DFT results

rhombohedral BaTiO3 (No. 160), Y_Ba defect by hybrid DFT (HSE06) → nearest-neighbour Y–O distance, charge state +1 2.26 Å, yttrium displacement from the lattice site in the +1 charge state 0.54 Å, nearest-neighbour Y–O distance, charge state 0 2.26 Å, yttrium displacement from the lattice site in the 0 charge state 0.55 Å